Calculated properties

We ran PBE0-D3(BJ)//ωB97X-D3(BJ) on the gas-phase ion-pair formation e⁻ + WF5(OiPr) → WF5⁻ + OiPr⁺ (rearranged) + e⁻ (remark: not checked against measurements) and found that its Eth (thermochemical, 0 K) is 7.35 eV.